Calculated properties

Hf2Si (I4/mcm), interstitial Hf / r²SCAN (remark: not checked against measurements; a lower path may exist) / migration volume in the basal plane: 1.4 Å^3 / Vineyard prefactor of the jump rate, basal-plane hop: 1.6 THz / magnitude of the imaginary frequency at the saddle point for basal-plane migration: 1.1 THz
transition state of the gas-phase reaction HfCpCl3 + Si(OH)(OSiH3)3 → Hf(OSi(OSiH3)3)Cl3 + CpH, singlet path; second reactant: a molecular model of a lone silanol; surface modeled: silica / ωB97X-D3(BJ) (remark: another of the model's groups binds in the highest saddle, which may lie too low) / Hf-C distance (breaking bond): 2.51 Å / Hf–C Mayer BO (bond being broken): 0.76 / H-O distance (breaking bond): 1.24 Å / H–O Mayer BO (bond being broken): 0.36 / length of the developing hafnium–oxygen bond: 2.08 Å / Mayer bond order of the forming Hf-O bond: 0.66
alpha-Ge, Hg_Ge, overall spin moment 2 μB when the defect charge is 0, 1 μB when it is -1 / r²SCAN (remark: the spin is unsure; less sure for a partly filled level; depends on the cell's size; such values missed their lab check) / photoluminescence linewidth at 0 K for recombination of a valence-band hole with the defect in charge state -1: 0.04 eV
bcc Mo(110) / 9 atomic planes of O-terminated monoclinic MoO2(010) / hcp Ru(0001) junction, stacking sequence from the bottom, 23:6:27 surface-cell match, coherency strain at most 4%, relative azimuthal rotation of close-packed rows between neighbours 5° then 24° / r²SCAN (remark: this method missed its lab check; an idealized interface; a layer is distorted or partly rebuilt; a lower structure may exist) / Wad of the Mo(bottom)/MoO2 interface: 2.58 J/m² / interface work of adhesion, MoO2/top Ru: 1.48 J/m²
AlN(0001) with a mixed 3:1 NH2:NH3 termination, one group on every top Al atom, reaction N-H* + MoO2(acac)2 → N-MoO(OH)(acac)2* (MoO2(acac)2 = bis(acetylacetonato)dioxomolybdenum), surface cell area 1.00 nm² / HSE06-D3(BJ)//r²SCAN+rVV10 (remark: r2SCAN+rVV10 missed its lab check on barriers; a higher saddle may lie on the way; crowded by its periodic images; other bonds change too; the polar slab has an unscreened field) / Ea from the adsorbed state: 1.24 eV / ΔETS (vs. separated reactants): 0.15 eV
m-HfO2, C_O–C_O center, ground-state structure at each charge state q / HSE (remark: not checked against measurements) / (+/2+) level relative to the valence band maximum: 3.54 eV / pressure derivative of the (+2/+1) level position above the valence-band maximum: -10 meV/GPa / d[EC − ε(+2/+1)]/dP: 10 meV/GPa
amorphous InGaZnO4, O atom (bonded to 3 In and 1 Zn; 3.93 Å from the defect) at interstitial H (charge -1; as H on metal; nearest metals Zn at 1.6 Å, Ga at 1.8 Å, Ga at 2.7 Å, In at 3.1 Å and Ga at 3.3 Å) / r²SCAN (remark: not checked against measurements; a learned potential made the glass; usually not the lowest form at this charge; without the cell's charged background, about 0.2 eV higher per unit of positive charge; with the core hole its sign may differ) / initial-state O 1s core-level shift (CLS) from the mean O binding energy in the defect-free film: 0.24 eV / O 1s binding energy shift without final-state effects, relative to the same atom in the absence of the defect: -0.03 eV
amorphous Si3N4 with 4.3 NH2 and 4.3 NH per nm², tetrakis(dimethylamido)molybdenum adsorbed on a full inhibitor layer of acetic acid (bound by AcOH + NH2* → C2H3O2* + NH3; 4.3 per nm²), 1.16 nm² cell / r²SCAN+rVV10 (remark: not checked against measurements; one patch of a glass that a learned potential made; the slab has a lower form) / E_ads of the molecule (negative = bound): -0.70 eV
alpha-quartz SiO2, N_O–Ga_Si center, charge +1, spin 1/2, about C1 symmetry, nucleus: Si with 4 O at 1.58 to 1.73 Å, 2.83 Å from the atom with the most spin / r²SCAN on HSE06 geometries / N↑ − N↓ in the atom's Voronoi cell: 0.004 electrons
SiF3CH3/TiSi2(021) adsorption system (C49 phase, Si outermost layer, axes ordered a < c < b) / r²SCAN+rVV10//rev-vdW-DF2 (remark: the same calculation in rev-vdW-DF2 missed its lab check) / adsorption energy E_ads (negative = bound): -0.30 eV / ΔE_form (ref. CH4(g), SiH4(g), HF(g), H2(g)): -4.42 eV
4H-SiC, F_i, ground-state structure at each charge state q / DD-r²SCAN (remark: not checked against measurements) / (−/+) level relative to the valence band maximum: 1.03 eV / pressure derivative of the (+1/-1) level position above the valence-band maximum: -3 meV/GPa / d[EC − ε(+1/-1)]/dP: 6 meV/GPa
reaction Ti(CH3CH(CH3)O)N* → Ti(CH3CH(CH3)O)* + N* on N/Ti-terminated TiN(100) / rev-vdW-DF2 / titanium-nitrogen distance in the activated complex (bond being broken): 3.42 Å / imaginary frequency of the transition state (magnitude, rigid slab): 119 cm⁻¹ / net adsorbate charge at the transition state from Bader analysis: -0.30 e / change in forward activation energy on including zero-point energy: -0.03 eV
bond scission of adsorbed NH2 that gives NH* and H* on molybdenum (111) / optB88-vdW//rev-vdW-DF2 (remark: the same calculation in rev-vdW-DF2 missed its lab check) / energy barrier for the surface reaction from the adsorbed initial state: 1.07 eV
H-terminated Si0.5Ge0.5(100)-(2×1) (one H per dimer atom), surface Ge atom (bonded to 2 Ge and Si; 0.2 Å above the adsorbate-free surface's top heavy atom) beside reacted 1,3-dimethylimidazol-2-ylidene (turned into C5H9N2 (with H from the slab, with no bond to the surface)), surface coverage 0.82 nm⁻² / r²SCAN ΔSCF on r²SCAN+rVV10 geometries (remark: one random arrangement of the alloy; a 3p hole stands in for the 3d one; other products may be lower) / Ge 3d5/2 core-level binding energy (CLBE, from the surface's pre-adsorption vacuum level, aligned to one measured peak): 33.22 eV / XPS chemical shift of Ge 3d5/2 from the substrate component: -0.42 eV / Ge 3d5/2 initial-state shift vs. the substrate line: -0.36 eV / final-state contribution to the Ge 3d5/2 core-level shift relative to the substrate peak: -0.06 eV
perovskite-phase SrTiO3 with Sn occupying 1 of the Ti sites in 8 formula units, stress-free, space group R3, pseudocubic axes a ≤ b ≤ c / GGA-PBEsol (remark: the same calculation in r2SCAN+rVV10 missed its lab check; the cell is polar, so this may be a frozen ferroelectric's response; omits the quantum motion that keeps real SrTiO3 non-polar) / a-axis soft-mode frequency: 127 cm⁻¹ / soft-mode wavenumber along b: 127 cm⁻¹ / soft-mode wavenumber along c: 127 cm⁻¹ / relative contribution of the soft mode to the lattice dielectric constant along a: 0.18 / ratio of the soft-mode dielectric strength to the ionic permittivity along b: 0.18 / fractional soft-mode contribution to ε_ion along c: 0.18
HCHO adsorbed on Si-terminated NiSi2(111) / rev-vdW-DF2 (remark: this method missed its lab check) / adsorption energy E_ads (negative = bound): -1.47 eV / formation energy relative to CH4(g), H2O(g) and H2(g): 0.87 eV
(0001) surface of ruthenium with every fcc hollow occupied by one hydrogen atom, Ta atom (in C10H31N5Ta, which has no bond to the surface; bonded to 5 N) of reacted Ta(NMe2)5 (turned into C10H31N5Ta (with H from the slab, with no bond to the surface)), surface coverage 0.99 nm⁻² / PBEsol ΔSCF on r²SCAN+rVV10 geometries (remark: its lab check passed, but had no case like this; its calibration, in a metal, may not carry over; other products may be lower; the hole is probably overscreened in this small cell; a charge-transfer final state, so the main line may lie higher; less sure for a transition metal in a compound) / EB(Ta 4f7/2) (EF = 0, calibrated to one experimental line): 24.68 eV
amorphous 4:1:1 indium-gallium-zinc oxide, O atom (bonded to 1 In and 2 Ga; 3.12 Å from the defect) at interstitial H (charge -1; as H on metal; nearest metals In at 1.8 Å, Zn at 2.1 Å, In at 2.6 Å, Zn at 2.8 Å and In at 3.0 Å) / r²SCAN (remark: such values missed their lab check; a learned potential made the glass; usually not the lowest form at this charge) / nuclear quadrupole coupling constant C_Q of ¹⁷O: 5.01 MHz / electric field gradient asymmetry parameter: 0.42
splitting of chemisorbed CH2CC into adsorbed CHCC and a hydrogen adatom on Al-terminated θ-CuAl2(001) / RPBE//rev-vdW-DF2 (remark: not checked against measurements; the surface itself rearranges) / reaction energy for separately adsorbed reactants and products: 0.56 eV
gaseous SiH2BrI, name: bromoiodosilane / PBE0-D3(BJ)//ωB97X-D3(BJ) (remark: not checked against measurements) / EA_ad: 1.05 eV / anion VDE: 2.61 eV
monoclinic (P21/c) Hf0.5Zr0.5O2 with Mn on 6.25% of the cation sites and compensating vacancies on 3.12% of the O sites, stress-free, one quasi-random Hf15Zr15Mn2O62 cell / r²SCAN+rVV10 / calculated density: 7.708 g/cm3 / effective polar optical phonon frequency: 345 cm⁻¹
HfB12 (#225), crystal structure from r2SCAN / r²SCAN / ballistic conductance per unit area across the (001) plane: 0.508 ×10¹⁵ S/m² / ballistic conductance per unit area across the (110) plane: 0.583 ×10¹⁵ S/m² / ballistic conductance per unit area across the (111) plane: 0.604 ×10¹⁵ S/m²
3-atom Cu nanocluster on the hydroxylated α-Al2O3(0001) surface carrying 15.3 bridging OH per nm², lowest-energy structure found, unreacted with the surface / GGA-PBEsol (remark: the same calculation in r2SCAN+rVV10 missed its lab check; may include a change of the surface itself) / ΔE for detaching one adatom to infinite separation on the surface: 1.10 eV
polar orthorhombic (Pca2_1) HfO2, Y on 6.25% of cation sites, Ti on 3.12% of cation sites, compensating O vacancies on 1.56% of O sites, fully relaxed, single Hf29Y2TiO63 SQS / r²SCAN+rVV10 / mean Born charge of yttrium: 4.01 e / mean Born charge of hafnium: 5.19 e / mean Born charge of titanium: 4.82 e / mean Born charge of oxygen: -2.59 e